First-principles data

At the HSE06 on r²SCAN geometries level, an O atom (neighbours Zn at 1.91 Å (which has 4 O), Zn at 1.97 Å (4 O), Ga at 2.00 Å (5 O), Zn at 2.35 Å (5 O); 2.4 Å from the defect) at interstitial H (charge 0; as H on metal; nearest metals Ga at 1.8 Å, Ga at 2.5 Å, Zn at 2.7 Å, Zn at 3.1 Å and Zn at 3.3 Å) in amorphous In-Ga-Zn oxide (In:Ga:Zn = 1:3:6) (remark: a learned potential made the glass; this form is never the stable one in HSE06) shows a local s spin magnetization inside the PAW sphere of 0.003 electrons and a spin-up minus spin-down p occupancy of the atom's PAW sphere of 0.122 electrons. According to r2SCAN, oxygen interstitial defect in amorphous In-Ga-Zn oxide of metal composition In:Ga:Zn = 1:1:2 (at a site where it rests at charge 0 as a peroxide ion, with O bonded to Zn at 1.96 Å, In at 2.16 Å, and O bonded to Zn at 2.00 Å, Zn at 2.25 Å) (remark: a learned potential made the glass; not checked against measurements, and a related check on crystals missed; one site in one model) has a (−2/0) charge transition level above the VBM of 0.78 eV. At the LAK level, N interstitial in a TiN(001)/amorphous HfO2/TiN(001) stack (2.2 Å from the electrode's outer plane at interface 1, 8.6×10¹³ per cm²) (remark: one site in one model; the defect moves or rebonds away from this site; includes a wider rearrangement of the stack; only its sign was checked against measurements) shows a change in the barrier to electrons at the gate electrode (positive when the effective work function goes up) of 0.68 eV. According to r2SCAN, an extra Cu atom in organosilicate glass (SiCOH) with two methyl groups to three Si (charge +1, Fermi level at mid-gap, mean over cells' lowest sites) (remark: not checked against measurements; the glass is a bond-switching model) has an E_sol vs. bulk Cu of 2.23 eV and a solution energy relative to an isolated Cu atom of -1.67 eV. According to r²SCAN+rVV10, SiH2Cl2 adsorbed on Ge(100)-(2×1), with one H on each dimer atom (coverage 0.78 per nm², intact) has a surface deformation energy of 0.02 eV, a deformation energy of the adsorbate of 0.01 eV, an interaction energy of the deformed adsorbate and surface of -0.34 eV, a nonlocal correlation contribution to the adsorption energy (dispersion) of -0.27 eV, a ΔE_ZPE on adsorption of 0.01 eV and a highest-frequency harmonic mode of the adsorbate of 2277 cm^-1. At the r²SCAN on r²SCAN+rVV10 geometries level, one Ne atom in amorphous ZrO2 (at one cell's bottleneck, centred 1.49 Å from the nearest atom of the undisturbed glass, closest contact Ne to O 2.19 Å) (remark: not checked against measurements; a learned potential made the glass; bonds of the glass change) shows an overall permeation barrier along the optimal minimum-energy path (MEP) through the glass, referenced to the isolated gas species of 3.28 eV and a bottleneck energy of the easiest diffusion path through the glass, relative to the most stable site of 2.90 eV. According to DD-PBE0 on HSE06 geometries, the boron-oxygen pair (B_Si–O_i) in 4H-silicon carbide (4H polytype, charge 0, spin 1/2, on the hexagonal site of Si, about C1 symmetry, nucleus: Si with 4 C at 1.82 to 1.89 Å, 1.82 Å from the atom with the most spin, mean of 2 alike) (remark: the isotropic part lacks core polarization) has an A_iso(²⁹Si) of 29.7 MHz and a ²⁹Si anisotropic hyperfine parameter b (with A∥ = a + 2b) of 0.80 MHz. According to r²SCAN+rVV10, wurtzite GaN:Ca (12.5% of cation sites) with compensating N vacancies (4.17% of N sites) (stress-free, one quasi-random Ga42Ca6N46 cell, lowest unconstrained path found for polarization reversal in 48 formula units) (remark: not checked against measurements) has a polarization reversal barrier of 74.7 meV per formula unit. According to r²SCAN+rVV10//rev-vdW-DF2, solid Ti(C9H18N2O)2 (C9H18N2O has SMILES CC1(C)C[N-]CCOCC[N-]C1) (molecular crystal, space group P21/c, 4 formula units per primitive cell, hypothetical packing copied from the Zr analogue) (remark: the same calculation in rev-vdW-DF2 missed its lab check on differences between like compounds) has an electronic sublimation energy (no vibrational corrections) of 145.6 kJ mol⁻¹ and an enthalpy of sublimation at 298 K, estimated as the static sublimation energy minus 2RT of 140.6 kJ mol⁻¹. At the RPBE//rev-vdW-DF2 level, Al(N(CH3)2)F2* → Al(N(CH3)2)F* + F* on the Al/Co-terminated CoAl(110) surface (remark: no saddle was found on the path) shows a ΔE_max of the proposed path vs. adsorbed reactant of 0.74 eV and an energy of the highest point on the proposed path relative to the gas-phase reactant of -0.37 eV. According to optB88-vdW//rev-vdW-DF2, the elementary step CH2OH* → CH2* + OH* on Al3Sc(111) with mixed Al/Sc termination (remark: the same calculation in rev-vdW-DF2 missed its lab check) has an energy barrier for the surface reaction from the adsorbed initial state of 0.51 eV. According to RPBE//rev-vdW-DF2, the reaction Ru(CH3C(O)CHC(CH2)O)(acac)2* → Ru(acac)2* + CH3C(O)CHC(CH2)O* on Ru(0001) precovered with 15.7 Si per nm² (1.59 nm² cell, acac: acetylacetonate) (remark: this method puts whole depositions too far uphill; the search may have missed a lower arrangement of the layer) has a ΔE_rxn (species adsorbed separately) of -3.15 eV.